Task: estimate the rev-vdW-DF2 result for HCOO* on Mo(111).
Answer: nearest-neighbour O_ads–Mo_surf distance 2.14 Å, maximum O-C bond length within the adsorbate 1.29 Å and r(C–H) within the adsorbate 1.10 Å

Q: What does RPBE give for adsorption structure of H₂O on bare, non-hydroxylated β-Mo₂N(001) (coverage 0.69 per nm², intact) (remark: the surface is metastable, as it has a lower form)?
A: The shortest interfacial O-Mo bond, adsorbate O to substrate Mo is 2.39 Å.